BiAsSe3 [R3m], sheet, 1 layer by vdW-DF-C09 => VBM depth below vacuum 5.74 eV